Calculated properties

## LiPb2C4 in Amm2
PET-OMAD-S (machine-learned potential) results
ΔE_f: 0.8 eV atom⁻¹

## ZrPtSi in F4̄3m, -0.5% biaxial strain parallel to (001)
PBE results
crystal density: 9.123 g/cc
average nearest-neighbor distance: 2.649 Å
min. Si–1NN distance: 2.649 Å
largest Si–ligand distance in the first coordination shell: 2.649 Å
relative change in the (001) interplanar spacing: 0.563 %